Task: estimate the rev-vdW-DF2 result for the reaction Rh(acac)(cod)* → Rh(CH3C(O)CHC(CH2)O)(cod)* + H* on Rh(211) precovered with 4.5 Si per nm² (1.78 nm² cell, acac: acetylacetonate, cod: 1,5-cyclooctadiene).
Answer: dTS(C-H), breaking bond 1.50 Å, magnitude of the imaginary frequency at the transition state in the rigid-slab approximation 919 cm⁻¹, q_ads(TS), net Bader charge -1.37 e and zero-point energy contribution to the forward activation barrier -0.18 eV

Task: estimate the DFT (r2SCAN) result for interstitial Ag in amorphous In2O3 (charge state +1, averaged over the lowest-energy site in each cell) (remark: a learned potential made the glass).
Answer: Bader charge of Ag 0.56 e and total magnetic moment 0.0 μ_B

Q: What does rev-vdW-DF2//r2SCAN+rVV10 give for the reaction Hf(hfac)2* + F* + Hhfac(g) → Hf(hfac)3* + HF(g) at a top Hf atom (originally bonded to 6 F; already out on the surface, 6.3 Å from its lattice site) on fluorinated monoclinic HfO2(-111), with 18.3 F per nm² (in a rebuilt form of the surface, 1.31 nm² cell) (remark: not checked against measurements; crowded by its periodic images; the surface has many rebuilt forms, and lower ones may exist; the surface is metastable, as it has a lower form)?
A: The reaction energy for uptake of the ligand is 0.60 eV.

Q: What does DFT (r2SCAN) give for an In atom (bonded to 5 O; to 6 O without the defect; 2.36 Å from the defect) at an O vacancy (charge +2; the missing O was bonded to 2 In and 2 Zn; nearest metals In at 2.4 Å, In at 2.4 Å, Zn at 2.5 Å, Zn at 2.5 Å and Zn at 2.8 Å) in In-Zn-O in the amorphous phase (In:Zn at. ratio 1:2) (remark: such values missed their lab check, which had only other elements; a learned potential made the glass; includes a lasting rearrangement of the glass)?
A: The ¹¹⁵In C_Q is -221 MHz and the asymmetry parameter η of the electric field gradient tensor is 0.46.

Task: estimate the r2SCAN+rVV10//rev-vdW-DF2 result for the reaction MoH2Cp2* + H* → MoH2(Cp)* + CpH* on Si-terminated Mo5Si3(110) (remark: the same calculation in rev-vdW-DF2 missed its lab check; the path may rise further; only an estimate, as no saddle converged).
Answer: activation energy relative to the separately adsorbed reactants 1.55 eV

Q: What does r2SCAN with semicore states give for an O atom (bonded to 1 Ga and 2 Zn at 1.85 to 1.96 Å) in amorphous oxide with a metal composition of In:Ga:Zn = 1:3:6 (defect-free, melt-quenched sample 7) (remark: such values missed their lab check; a learned potential made the glass)?
A: The oxygen-17 quadrupolar coupling C_Q is 5.45 MHz.

Task: estimate the ωB97M-V/C-PCM//B3LYP-D4 result for the aqueous cleavage of the Si-O bond of SiH(GeH3)2-OH (a cluster model of SiGe) by HF with H3O⁺ (3 further explicit waters, etchant at 1 mol/L, its parts already together, associative path) (remark: this method missed its lab check).
Answer: Gibbs energy change ΔG for forming the prereaction complex from the separated reactants at 25 °C 27.5 kJ mol⁻¹, G_rel of the 1st TS (Si–F formation with 3-fold H transfer, 25 °C, separated reactants as reference) 47.5 kJ mol⁻¹, ΔG(INT) vs. separated reactants (adduct, 25 °C) 21.4 kJ mol⁻¹ and Gibbs free energy change from the separated reactants to the product complex at 25 °C 6.8 kJ mol⁻¹

Task: estimate the DFT (r2SCAN) result for an O atom (bonded to 2 Ga and 1 Zn; 3.83 Å from the defect) at an O vacancy with one H 3.6 Å away (charge -1; as H on metal; the missing O was bonded to 1 Ga and 3 Zn; the metals nearest to the vacant site are Zn at 1.2 Å, Ga at 1.6 Å, Zn at 2.4 Å, Ga at 3.0 Å and Ga at 3.5 Å) in amorphous oxide with a metal composition of In:Ga:Zn = 1:3:2 (remark: such values missed their lab check; a learned potential made the glass; metals trap two of the electrons, and in HSE06 such forms are almost never as stable as charge +1).
Answer: oxygen-17 quadrupolar coupling C_Q 5.22 MHz and asymmetry parameter η of the electric field gradient tensor 0.29

Task: estimate the PBEsol on HSE06 geometries result for Pt on Ti's site in tetragonal SrTiO3 (I4/mcm) (charge -1, spin 1/2, about C1 symmetry) (remark: some of the distortion may be the host's own).
Answer: total spin population on the O atoms 0.30 electrons, total spin population on the Pt atoms 0.49 electrons, total spin population on the Sr atoms 0.00 electrons and total spin population on the Ti atoms 0.21 electrons

Q: What does LAK with a full core hole on r2SCAN geometries give for a hydroxyl's O at interstitial H (charge +1) in amorphous oxide with a metal composition of In:Ga:Zn = 1:1:4 (remark: such values missed their lab check; a learned potential made the glass; most sites include a lasting rearrangement of the glass)?
A: The ΔE_onset at the O K absorption edge (same atom, with defect minus without), mean over the 4 sites with 1 Ga + 2 Zn coordination is 1.88 eV, the ΔE_onset at the O K absorption edge (same atom, with defect minus without), mean over the 6 sites with 1 In + 2 Zn coordination is 1.98 eV, the shift of the O K-edge absorption onset relative to the same atom without the defect, mean over the 5 sites bonded to 3 Zn is 1.88 eV, the change in centroid energy of an atom's O K-edge absorption on introducing the defect, average of 23 sites is 0.95 eV, the ΔE_centroid (O K-edge XAS, same atom with defect minus without, min over 23 sites) is 0.46 eV and the ΔE_centroid (O K-edge XAS, same atom with defect minus without, max over 23 sites) is 1.51 eV.

Q: What does r2SCAN molecular dynamics give for one impact of a neutral 25 eV Ar atom on AlN(0001) with NH2 on three in four of the top Al atoms and NH3 on the rest (incident along the normal, on a line that passes 0.88 Å from H 0.5 Å above the top and 0.77 Å from H 0.3 Å above the top, slab at 0 K) (remark: the total energy wasn't well conserved; one trajectory, not a mean)?
A: The final Ek(remaining atoms) at t = 298 fs is 6.51 eV, the final potential energy gain after 298 fs is 7.56 eV and the total energy absorbed by the damping that represents the bulk at the final time of 298 fs is 8.83 eV.

Task: estimate the r2SCAN on r2SCAN+rVV10 geometries result for a surface O atom (bonded to 3 Hf, and to Zr of the adsorbate; 1.5 Å below the adsorbate-free surface's top heavy atom) beside the adsorbed product of the step O-H* + O-Zr(NMe2)3* → (O)2Zr(NMe2)2* + HNMe2 (earlier: Zr(NMe2)4 binds at O-H and loses NMe2 as HNMe2) on surface-hydroxylated m-HfO2(-111) (2.3 OH_t and 2.3 OH_br per nm²) (at a coverage of 0.76/nm²) (remark: the product may have lower forms).
Answer: net Bader charge of the oxygen atom in the ground state -1.37 e and Bader charge of O with the core hole (hole charge included) -0.83 e

Task: estimate the PBEsol on r2SCAN+rVV10 geometries result for an orthorhombic (Pca2_1) ZrO2(111) ferroelectric capacitor with Re(0001) electrodes at zero bias (6 cation layers thick, hcp Re strained to match the film, abrupt interfaces, single domain, polarization relative to cubic fluorite) (remark: the same calculation in r2SCAN+rVV10 missed its lab check; includes any change in the interface's bonding).
Answer: n-type Schottky barrier for P away from the electrode relative to P toward it 0.18 eV

Q: What does transition-state theory on r2SCAN+rVV10 give for the etch step (*N)2SiF2 + HF(g) → (*N)SiF3 + *NH (HF breaking the Si-N back bond, with a neighbouring group of the surface as the proton's relay; once the site has reacted with 1 HF) on amorphous Si3N4 with 4.3 NH2 and 4.3 NH per nm² (at the Si that starts bonded to F at 1.59, F at 1.61, N at 1.73 and N at 1.75 Å, whose 1.73 Å bond breaks, 1.16 nm² cell) (remark: this method missed its lab check on barriers; a proton is already shared or passed in the adsorbed state; its edge-sharing tetrahedra may be unusually reactive; one patch of a glass that a learned potential made; one site of one small amorphous model; the surface is metastable, as it has a lower form)?
A: The log10 of the rate constant in s⁻¹ for reaction from the adsorbed state at 25 °C is -19.2, the log10 of the rate constant in s⁻¹ for reaction from the adsorbed state at 250 °C is -5.5 and the log10 of the rate constant in s⁻¹ for reaction from the adsorbed state at 600 °C is 1.8.

Q: What does BEEF-vdW on rev-vdW-DF2 geometries give for an ordered monolayer of the alcohol C10H5F17O (R-OH → RO* + ½ H2, R = 1H,1H,2H,2H-perfluorodecyl) on adsorbate-free Al(111) surface (coverage 3.63 molecules nm⁻², 1 per surface cell) (remark: not checked against measurements; a thicker slab binds a little more weakly)?
A: The grafting energy per molecule from the vapour onto the ungrafted surface (favourable when negative) is -1.71 eV.

Task: estimate the r2SCAN with HSE06 band edges result for Rh on Y's site in rhombohedral YOF (R-3m) (remark: less sure for a partly filled d or f shell; the host's gap may be too narrow).
Answer: (-1/-2) defect level above the top of the valence band 3.76 eV and (-1/-2) defect level below the bottom of the conduction band 2.88 eV

Task: estimate the r2SCAN+rVV10 result for the reaction Si-C + CH3OH → Si-OCH3 + H-C of one molecule with one Si-C bond in amorphous SiOCN with 11 at.% H (Si40O40N18C10H14 model) (averaged over 3 representative bonds) (remark: barely checked against measurements; the glass is a bond-switching model; probably about 0.2 eV too low, to judge by coupled cluster on molecules).
Answer: transition state energy ETS (referenced to the free gas and pristine glass) 2.24 eV and barrier to reaction from the molecule's energetically most favourable state beside the bond 2.79 eV

Task: estimate the LAK on r2SCAN geometries result for a Ga atom (bonded to 5 O at 1.82 to 2.13 Å) in amorphous In-Ga oxide (In:Ga = 2:1) (defect-free, quenched sample 8) (remark: such values missed their lab check; a learned potential made the glass).
Answer: ⁷¹Ga quadrupolar coupling constant C_Q -23.3 MHz

Task: estimate the DFT (r2SCAN) result for an O atom (bonded to 1 Ga and 2 Zn; 3.45 Å from the defect) at an O vacancy (charge +2; the missing O was bonded to 2 Ga and 2 Zn; nearest metals Ga at 2.1 Å, Ga at 2.3 Å, Zn at 2.4 Å, Zn at 2.7 Å and Ga at 3.6 Å) in Ga-Zn-O in the amorphous phase (Ga:Zn at. ratio 2:1) (remark: such values missed their lab check; a learned potential made the glass).
Answer: oxygen-17 quadrupolar coupling C_Q 5.06 MHz and asymmetry parameter η of the electric field gradient tensor 0.87

Task: estimate the DFT (r2SCAN) result for a nearest-neighbor O_P–Be_In pair in indium(III) phosphide (q = +2).
Answer: mean Bader charge per atom for 2 In atoms lying 4.5 Å from the defect center 0.83 e, net Bader charge of one indium atom located 4.6 Å from the centre of the defect 0.80 e, mean Bader charge per atom for 2 In atoms lying 4.8 Å from the defect center 0.83 e, mean Bader charge per atom for 2 P atoms lying 5.8 Å from the defect center -0.81 e and net Bader charge of one phosphorus atom located 5.9 Å from the centre of the defect -0.81 e

Q: What does r2SCAN with semicore states give for a Zn atom (bonded to 4 O at 1.89 to 2.16 Å) in amorphous oxide with a metal composition of In:Ga:Zn = 2:1:3 (defect-free, melt-quenched sample 6) (remark: such values missed their lab check; a learned potential made the glass)?
A: The ⁶⁷Zn NQCC (C_Q) is 28.3 MHz.

Task: estimate the CCSD(T)//ωB97X-D3(BJ) result for the protolytic elimination of CH4 from SiCl(CH3)(OCH3)2 + CH3OH to form SiCl(OCH3)3 in the gas phase (remark: the same calculation in ωB97M-V missed its lab check on activation energies).
Answer: activation enthalpy at 298 K relative to the separated reactants on the singlet surface 158.9 kJ mol⁻¹

Q: What does LAK on r2SCAN geometries give for an O atom (bonded to 2 In, 1 Ga and 1 Zn at 1.86 to 2.54 Å) in amorphous oxide with a metal composition of In:Ga:Zn = 4:1:1 (defect-free, melt-quenched sample 7) (remark: such values missed their lab check; a learned potential made the glass)?
A: The oxygen-17 quadrupolar coupling C_Q is 2.92 MHz.

Task: estimate the ωB97M-V/C-PCM//B3LYP-D4 result for Si(SiH3)3-Br + HF2⁻ (Si-Br cleavage in water, cluster model of halogen-etched Si) (1 M etchant, 3 more waters treated explicitly, associative channel) (remark: this method missed its lab check; rough, as its top isn't a saddle).
Answer: Δ‡G at 25 °C (greatest increase from the reactants or any preceding local minimum) 21.1 kJ mol⁻¹ and lg(k/s⁻¹) per bond from Eyring theory at 25 °C and c(etchant) = 1 mol/L 9.1

Q: What does r2SCAN molecular dynamics give for a lattice W atom given an initial recoil energy in tungsten disulphide (2H structure, 6-fold S coordination, 150 atoms per simulation cell, 0 K, r2SCAN+rVV10 lattice, initial velocity ≈3° from [-1010] and 38° from one of the atom's outgoing bond vectors, along a line missing the S 1.9 Å ahead by 1.5 Å) (remark: not checked against measurements; run without spin, though a magnetic state lies lower)?
A: The stored defect energy after relaxation (32.6 eV PKA) is 10.33 eV.

Task: estimate the binary-encounter-Bethe (BEB) theory on G0W0 levels//ωB97X-D3(BJ) result for gaseous ZrCl2(NMe2)2 (name: dichlorobis(dimethylamido)zirconium) (remark: not checked against measurements).
Answer: peak value of the total electron ionisation cross-section Q_ion 28.5 Å² and electron impact energy at maximum σ_ion 72 eV

Task: estimate the HSE06-D3(BJ)//r2SCAN+rVV10 result for the reaction YCl3* + CO(g) → YCl3(CO)* at a top Y atom (originally bonded to 5 O) on bare bixbyite-type Y2O3(111) (1.94 nm² supercell) (remark: not checked against measurements; a state may be metastable).
Answer: reaction energy for uptake of the ligand 0.32 eV

Q: What does r2SCAN+rVV10//rev-vdW-DF2 give for the reaction MoCp(CO)2(NO)* → Mo(CO)2(NO)* + (Cp)* on Mo(321) precovered with 6.6 CO per nm² (1.67 nm² cell) (remark: the same calculation in rev-vdW-DF2 missed its lab check on clean surfaces' barriers; the layer rearranges into a higher form than its reference, and a lower one may exist; only an estimate, as no saddle converged)?
A: The barrier height from the adsorbed reactant to the transition state is 3.83 eV and the energy of the activated complex relative to the reactant in the gas phase is -1.68 eV.

Q: What does r2SCAN+rVV10 give for the reaction Sn(Me2amd)2* + F* + H(Me2amd)(g) → Sn(Me2amd)3* + HF(g) (Me2amd = N,N'-dimethylacetamidinate) at a top Sn atom (originally bonded to 6 F) on SnF4 surface with (001) orientation (1.65 nm² supercell) (remark: not checked against measurements; a state may be metastable)?
A: The reaction energy for uptake of the ligand is 0.38 eV.

Task: estimate the PBEsol on r2SCAN+rVV10 geometries result for a free-standing (101) film of 6 cation layers cut from tetragonal (P42/nmc) ZrO2 (indexed on a 3.6 × 3.6 × 5.2 Å cell, bare, doped with 1 Be for Zr and 1 O vacancy per 45 Å² cell, dopants in the middle layers) (remark: not checked against measurements; the doped film is only metastable).
Answer: Be solution energy with wurtzite BeO as the Be source and monoclinic ZrO2 as the sink 2.403 eV per Be and magnitude of the dopant-induced change in the vacuum potential step across the slab 0.27 eV

Q: What does DFT (PBEsol) give for substitutional Ag on the Pt site at the 1/2⟨110⟩ edge dislocation in platinum (Fm-3m, #225) (slip vector 1/2⟨110⟩ on (111), line sense along ⟨112⟩, one defect per 9.6 Å of dislocation length)?
A: The dNN(Ag) at the dislocation core is 2.68 Å, the net charge of Ag at the dislocation core from Löwdin population analysis is 0.43 e, the core-centre distance of the minimum-energy site is 1.4 Å and the Voronoi excess volume of its most favourable core site before segregation is 8.3 %.

Q: What does DD-PBE0 on HSE06 geometries give for a nearest-neighbor V_O–Ca_Zr pair in monoclinic zirconium oxide (charge -1, spin 1/2, on the O site with 3 Zr at a mean 2.09 Å, about C1 symmetry, nucleus: O with 4 Zr at 2.10 to 2.27 Å, 4.97 Å from the atom with the most spin)?
A: The isotropic ¹⁷O HFCC is -6.62 MHz, the anisotropic ¹⁷O hyperfine coupling constant b (A∥ = a + 2b) is -1.32 MHz, the ¹⁷O quadrupole coupling constant is -0.75 MHz and the Voronoi spin population of the atom is 0.010 electrons.